DFT results

compound  space group  case  method  remark  result
Ag adatom on a free-standing 1T-SnS2 monolayer containing a single top-layer S vacancy  -  -  RPBE on r²SCAN+rVV10 geometries  the same calculation in r2SCAN+rVV10 missed its lab check  E_b at the lowest-energy site, relative to the free atom (positive = bound) 1.26 eV; saddle-point energy for passing through, measured from the free-atom limit 0.21 eV; energy at the global minimum site vs. adatom on the pristine sheet -0.35 eV; transition-state energy for passing through the sheet, relative to an adatom on the pristine sheet 1.12 eV
Cu  Fm-3m  Mo-B pair (Mo on Cu's site and interstitial B), 108-site supercell, 2.29 Å apart, sharing 3 host neighbours, B beside 6 Cu  PBEsol on rescaled r²SCAN geometries  not checked against measurements; the lone B has another site of nearly the same energy  pair binding energy (positive when binding is favorable) 0.499 eV
Zn/GaS monolayer with one upper-face S monovacancy (one Zn atom, no substrate)  -  -  r²SCAN+rVV10  this method missed its lab check; may not be converged; a lower state that displaces an atom of the sheet isn't counted  E_b at the lowest-energy site, relative to the free atom (positive = bound) 0.81 eV; energy at the most stable site relative to bulk Zn 0.88 eV; energy at the global minimum site vs. adatom on the pristine sheet -0.69 eV
isolated Pt atom on free-standing monolayer 1H-MoS2 with one ring bounded by three vacant S columns  -  -  RPBE on r²SCAN+rVV10 geometries  the same calculation in r2SCAN+rVV10 missed its lab check  E_b at the lowest-energy site, relative to the free atom (positive = bound) 5.26 eV; saddle-point energy for passing through, measured from the free-atom limit -4.16 eV; energy at the global minimum site vs. adatom on the pristine sheet -3.12 eV; transition-state energy for passing through the sheet, relative to an adatom on the pristine sheet -2.02 eV
one F atom on free-standing graphene with a six-atom hole (one ring) whose 6 rim atoms each carry one H  -  -  r²SCAN+rVV10  barely checked against measurements  E_b (most stable site, vs. free atom, positive when bound) 2.75 eV; energy relative to ½ F2 (at its deepest site) -1.91 eV
one Au adatom on free-standing 1L 1H-MoS2 with one substitutional Nb (Nb_Mo)  -  -  rev-vdW-DF2 on r²SCAN+rVV10 geometries  the same calculation in r2SCAN+rVV10 missed its lab check  E_b at the lowest-energy site, relative to the free atom (positive = bound) 1.72 eV; saddle-point energy for passing through, measured from the free-atom limit 4.41 eV; energy at the global minimum site vs. adatom on the pristine sheet -0.83 eV; transition-state energy for passing through the sheet, relative to an adatom on the pristine sheet 5.30 eV
single Sr atom on a freestanding 1L graphene sheet with no defects  -  -  HSE06+rVV10 on r²SCAN+rVV10 geometries  the same calculation in r2SCAN+rVV10 missed its lab check; may not be converged  E_b at the lowest-energy site, relative to the free atom (positive = bound) 1.01 eV; saddle-point energy for passing through, measured from the free-atom limit 12.81 eV
Mo  Im-3m  Al-F pair (Al on Mo's site and F off-centre on a vacant Mo site), 108-site supercell, 2.45 Å apart, on lattice sites 2.73 Å apart, sharing 1 host neighbour, F beside 4 Mo  r2SCAN meta-GGA  this method missed its lab check on indium's pairs in Cu and Ag; may include binding to the vacancy beside F  pair binding energy (positive when binding is favorable) 0.236 eV
one Ir atom on free-standing pristine monolayer 1T-SnS2  -  -  rev-vdW-DF2 on r²SCAN+rVV10 geometries  the same calculation in r2SCAN+rVV10 missed its lab check  E_b at the lowest-energy site, relative to the free atom (positive = bound) 6.13 eV; saddle-point energy for passing through, measured from the free-atom limit -4.33 eV
Al (aluminium)  Fm-3m  Mn_Al + O_i defect complex, 108-site supercell, 4.35 Å apart, sharing 1 host neighbour, O beside 4 Al  r2SCAN meta-GGA  not checked against measurements; may not be converged with the k-mesh  pair binding energy (positive when binding is favorable) 0.038 eV
one Fe atom on a perfect, vacancy-free 1T-SnS2 ML sheet (freestanding)  -  -  RPBE on r²SCAN+rVV10 geometries  the same calculation in r2SCAN+rVV10 missed its lab check  E_b at the lowest-energy site, relative to the free atom (positive = bound) 3.14 eV; saddle-point energy for passing through, measured from the free-atom limit -1.30 eV
Zr single atom on pristine 2D hexagonal bilayer SiO2, free-standing  -  -  RPBE on r²SCAN+rVV10 geometries  the same calculation in r2SCAN+rVV10 missed its lab check  E_b at the lowest-energy site, relative to the free atom (positive = bound) 1.54 eV; saddle-point energy for passing through, measured from the free-atom limit 1.32 eV